{"compound": "LiTi3S6", "space_group": "P-3m1, no. 164", "system": "after r2SCAN structural relaxation", "method": "r2SCAN", "remark": "without dispersion, so weakly bound layers or chains may lie too far apart", "(ρ₀λ)_a, constant mean free path [×10⁻¹⁶ Ω m²]": 20.6, "(ρ₀λ)_c, constant mean free path [×10⁻¹⁶ Ω m²]": 994, "ρλ product (constant mean free path, from the direction-averaged conductivity) [×10⁻¹⁶ Ω m²]": 30.6}